Within r²SCAN+rVV10, trigonal Y₃Th₂P₄ in No. 164 is found to have an E_f of -1.56 eV per atom. Within r2SCAN, NaBa2Ag3S4 in P-4m2 is found to have an E_f of -1.18 eV per atom. hexagonal sodium gallium hydride in No. 180 was studied in r2SCAN, where its E_f equals -0.16 eV per atom. rhombohedral NH₄I₇ in No. 160 was studied in r2SCAN, where its E_f equals -0.23 eV per atom. trigonal ZnHfN₂ in No. 156 was studied in PBEsol, where its E_f equals -1.06 eV per atom. triclinic CrPSe₃ in No. 2 was studied in r²SCAN+rVV10, where its E_f equals -0.45 eV per atom. Within r2SCAN, orthorhombic NbSn₂ in No. 70 is found to have an E_f of -0.11 eV per atom. Within r2SCAN, MnRhPtZn in P4mm is found to have an E_f of -0.57 eV per atom. Within r2SCAN, α-TeO2 in P41212 is found to have an E_f of -1.06 eV per atom. Experimentally, TeO2 (P41212) has a formation enthalpy of -77.75 kcal/mol (298 K). Within r2SCAN, AlVO4 in P21/c is found to have an E_f of -2.82 eV per atom. Within r2SCAN, tetragonal Co₂Ni₃Ga₆ in No. 123 is found to have an E_f of -0.29 eV per atom. Within r²SCAN+rVV10, tetragonal AgCuIn₂Se₄ in No. 82 is found to have an E_f of -0.51 eV per atom.